Simulation summary

We ran HSE06 on Cd on Si's site in beta-Si3N4 (P63/m) (charge 0, spin 1, about Cs symmetry, nucleus: Si with 4 N at 1.72 to 1.73 Å, 1.73 Å from the atom with the most spin) (remark: the isotropic part lacks core polarization) and found that its ²⁹Si A-tensor principal component of least magnitude is 14.0 MHz, its median-magnitude eigenvalue of A(²⁹Si) is 14.4 MHz and its ²⁹Si principal hyperfine coupling constant of largest magnitude is 14.5 MHz.